compound  symmetry  functional  remark  formation enthalpy [eV/atom]
LaAgGa2Al  I-4m2, No. 119  hybrid DFT (HSE06)  doubtful: it includes the strain energy of another functional's geometry  -0.6
Ba5Sr4  I4/mmm, No. 139  GAM  doubtful: it includes the strain energy of another functional's geometry  0.0